Calculated properties

compound & symmetry & theory & D(E_F) [per eV per atom] \\
\hline
Y8Pt3Se4S & R-3m & r2SCAN meta-GGA & 0.66 \\
Ti2Pd9In & P4/mmm & r2SCAN meta-GGA & 0.30 \\
In5Te & Cmmm & r2SCAN meta-GGA & 0.36 \\
GdCCl & C2/m & r²SCAN+rVV10 & 0.25 \\
ordered Sr0.5Ca0.5AuBi & P-3m1 & r²SCAN+rVV10 & 0.062 \\
La3FeC4 & C2/m & r2SCAN meta-GGA & 0.31 \\
Mg2Rh12As7 & P-6 & r2SCAN meta-GGA & 0.47 \\
YCuAl & Pnma & r2SCAN meta-GGA & 0.62 \\
TaMoZn4 & F-43m & r2SCAN meta-GGA & 0.40 \\
Ir2NbGa & I4/mmm & r2SCAN meta-GGA & 0.23 \\
HfMo2Be9 & R-3m & r2SCAN meta-GGA & 0.092 \\
Mg2Cu2Al3 & C2/m & r2SCAN meta-GGA & 0.25 \\
Y5Bi4P & I4/m & r²SCAN+rVV10 & 0.13 \\
La3In7 & Cmmm & r2SCAN meta-GGA & 0.57 \\
V9Cu & Cmmm & r2SCAN meta-GGA & 1.29 \\
TaWFe4 & F-43m & r2SCAN meta-GGA & 0.50 \\
La9Bi5O5 & P4/n & r²SCAN+rVV10 & 0.35 \\
MgMn2Pd5 & I4/mmm & r2SCAN meta-GGA & 0.26 \\
CaCuAgSn2 & I-4m2 & r2SCAN meta-GGA & 0.34 \\
Y2RuIr & Fm-3m & r2SCAN meta-GGA & 0.45 \\
ordered YSb0.25As0.5P0.25 & P2/m & r²SCAN+rVV10 & 0.087 \\
Hf4SnTe5 & C2/m & r²SCAN+rVV10 & 0.38 \\
Ba2Pd6InSi & R-3m & r2SCAN meta-GGA & 0.77 \\
Ca2CoRh4B4 & Fmmm & r2SCAN meta-GGA & 0.35 \\